Simulation summary

DFT-PBEsol gives Sc2SbSe (No. 59) a mean density of states in a window of roughly ±0.2 eV centred on EF of 0.501 states/eV per atom, an arithmetic mean of the Voigt and Reuss shear moduli of 46.23 GPa, a VRH Young's modulus of 115.7 GPa, a polycrystalline Poisson's ratio ν (Hill average) of 0.251, a longitudinal acoustic velocity (polycrystalline average) of 5.097 km/s and a transverse elastic wave velocity in the polycrystal of 2.940 km/s.
r²SCAN+SOC gives the (10-10) face of BaRhPt2Ga4 (No. 166) (film thickness 6.1 Å) a mean density of states in a window of roughly ±0.2 eV centred on EF of 0.506 states/eV per atom.
TM predicts that the (101) face of Mg2TiAu3 (No. 123) (film thickness 12.1 Å) has a mean density of states in a window of roughly ±0.2 eV centred on EF of 0.579 states/eV per atom, a degree of spin polarisation around EF of 14.58 % and a largest local magnetic moment (spin contribution) of 0.814 Bohr magnetons.
SCAN+rVV10 gives the (001) face of Mg3PdIn (No. 12) (film thickness 8.7 Å) (remark: doubtful) a mean density of states in a window of roughly ±0.2 eV centred on EF of 0.552 states/eV per atom.